Calculated properties

Task: estimate the r2SCAN on HSE06 geometries result for a vacancy on the silicon sublattice adjacent to a titanium atom occupying a silicon lattice site in 4H-silicon carbide (space group P63mc, No. 186) (4H polytype, charge -3, spin 1/2, on the hexagonal site of Si and the quasi-cubic site of Si, about C1 symmetry).
Answer: net spin magnetization summed over all C sites 0.96 electrons, net spin magnetization summed over all Si sites 0.03 electrons and net spin magnetization summed over all Ti sites 0.01 electrons